First-principles data

We ran DFT-LDA on Nb2V (space group I4/mmm, #139) (on the lattice of VMo2) and found that its electronic density of states near the Fermi level (within about 0.2 eV) is 1.301 states/eV per atom and its avg. Fermi velocity v_F is 4.617 10⁵ m/s.